First-principles data

We ran ωB97M-V//r2SCAN+rVV10 with a CCSD(T) cluster correction on the etch step (*Ge)2SiF2 + HF(g) → (*Ge)SiF3 + *GeH (HF breaking the Si-Ge back bond; once the site has reacted with 1 F2; Ge in place of two of the site's Si neighbours) on Si(100)-(2×1), with one F on each dimer atom (1.18 nm² cell) (remark: not checked against measurements) and found that its ΔE_ads before reaction (negative if bound) is -0.30 eV and its reaction energy referenced to the separated reactants is -1.10 eV. When the etch step (*O)3Si(CH3) + H2O(g) → (*O)2Si(CH3)(OH) + *OH (H2O breaking the Si-O back bond) on amorphous SiO2 surface bearing 4.1 Si-CH3 groups per square nanometer (four-coordinate Si site, Si-O = 1.62/1.64/1.67 Å and Si-C = 1.85 Å in the initial state, 1.62 Å bond dissociates, 1.45 nm² periodic cell) is calculated with RPBE//r2SCAN+rVV10 (remark: not checked against measurements; one patch of a glass that a learned potential made; one site of one small amorphous model), the ΔE_ads prior to reaction (< 0 when bound) is -0.05 eV and the reaction energy at the most favourable site found (product relative to separated reactants) is -1.46 eV.